Computed values

| compound | system | method | remark | d$_{min}$(Ta–N) [Å] | maximum Ta–N bond length [Å] | interatomic distance of the Ta-O bond (substrate to adsorbate) [Å] |
|---|---|---|---|---|---|---|
| distorted form of the adsorbate-free c-TaN(100) surface | surface Ta atom (bonded to 5 N, and to O of the adsorbate; 0.3 Å below the adsorbate-free surface's top heavy atom; one of 2 alike) beside intact adsorbed MoO2Cl2, coverage 0.65 per nm² | r²SCAN+rVV10 | the thin slab distorts; the surface is metastable, as it has a lower form | 2.22 | 2.41 | 1.90 |